* CTi in Fm3̄m, no. 225, bound F–vacancy pair, with the vacancy on the Ti site,: DFT (r2SCAN) (remark: not checked against measurements; the lone vacancy reconstructs, with host C displaced off the lattice sites) log₁₀(N_vac/N_host) for a trapped F fraction of 0.5 at T = 100 °C -52.4, log₁₀(N_vac/N_host) for a trapped F fraction of 0.5 at T = 400 °C -28.9, log₁₀(N_vac/N_host) for a trapped F fraction of 0.5 at T = 800 °C -18.0
* AlCTi₂ in P6₃/mmc, no. 194, bound F–vacancy pair, with the vacancy on the Ti site,: r²SCAN+rVV10 on rescaled r²SCAN geometries (remark: not checked against measurements; the lone vacancy reconstructs, with one Al atom moved from its own site to a site of Ti) log₁₀(N_vac/N_host) for a trapped F fraction of 0.5 at T = 100 °C -25.9, log₁₀(N_vac/N_host) for a trapped F fraction of 0.5 at T = 400 °C -14.4, log₁₀(N_vac/N_host) for a trapped F fraction of 0.5 at T = 800 °C -9.1